DFT results

ThAgSn (space group P63/mmc, #194) / r²SCAN / unscreened plasma energy of free electrons: 2.82 eV / least unscreened plasma energy over polarisations: 2.16 eV / lowest plasmon: 13.52 eV / sunlight absorbed by an opaque piece: 46 % / daylight through a 10 nm film: 24 % / width of hyperbolic range: 0.00 eV
CeCd2MnO6 (space group P21/c, #14) / r2SCAN+U / electrons per atom (filled shells, Ce 5d): 1.6 / band centre from the valence band top (filled shells, Ce 5d): -3.17 eV / electrons per atom (filled shells, Ce 4f): 0.9 / band centre from the valence band top (filled shells, Ce 4f): -1.36 eV / electrons per atom (filled shells, Cd 4d): 9.9 / band centre from the valence band top (filled shells, Cd 4d): -6.65 eV
RhCu2Au (space group P4/mmm, #123) / r²SCAN / formation energy: 0.04 eV/atom
K3HfS3 (space group C2/m, #12) / r2SCAN+rVV10 / formation energy: -1.50 eV/atom
Rb3AmF8 (space group I4/mmm, #139) / r²SCAN / calculated least direct gap: 1.00 eV / calculated band gap with spin-orbit coupling: 0.91 eV
ScGa (space group Cmcm, #63) / r²SCAN / plasma frequency: 3.52 eV / rms Fermi velocity: 3.85 ×10⁵ m/s / resistivity times mean free path: 16.2 ×10⁻¹⁶ Ω m² / lowest plasma frequency: 2.92 eV / highest plasma frequency: 3.90 eV / resistivity times mean free path along best axis: 12.7 ×10⁻¹⁶ Ω m²
SrY5 (space group Amm2, #38) / r²SCAN / formation energy: 0.10 eV/atom
Rb3HgPd2F9 (space group P-3m1) / r²SCAN / hole mass (in the ab plane): 1.5 m_e / hole mass (along c): 1.7 m_e